{"formula": "WTi3Si4", "sg": "Pmm2", "case": "-0.5% biaxial strain in the (001) plane", "xc": "PBE", "density of states N(E) averaged over approximately EF ± 0.2 eV [states/eV per atom]": 0.523, "strain energy [meV atom⁻¹]": 0.800, "average in-plane stress (σxx + σyy)/2 (tensile > 0) [GPa]": -1.396}
{"formula": "ordered In₀.₂₅Ga₀.₇₅Se", "sg": "P3m1", "xc": "PBE+rVV10L", "conduction-band effective mass [m₀]": 0.08}